With r2SCAN+rVV10, we obtain for the band of the Si-H stretch of SiH2 bonded to Ge and Si (2 modes per cell) at the reacting site after the step Si2H6(g) → Si2H5* + H* (at two bonded surface atoms (bare Ge and bare Ge)) on otherwise H-covered Si(110) (1.3 nm² cell) (remark: the product may have lower forms) an average bond length for the stretching mode of 1.491 angstrom and a Cartesian interatomic force constant along the bond of 16.1 eV/Å².
Calculations on the band of the Si-O stretch of OH bonded to Si (mixed with the motion of the slab's own bonds; the lower in wavenumber of 2 such; 2 modes per cell) at the reacting site before the step O-H* + O-HfCl3* → (O)2HfCl2* + HCl (earlier: HfCl4 binds at O-H and loses Cl as HCl) on a-SiO2 terminated by OH at an areal density of 4.1 nm⁻² (1.5 nm² surface cell) with rev-vdW-DF2 (remark: one small patch, and a learned potential made the glass) yield an average bond length for the stretching mode of 1.623 angstrom.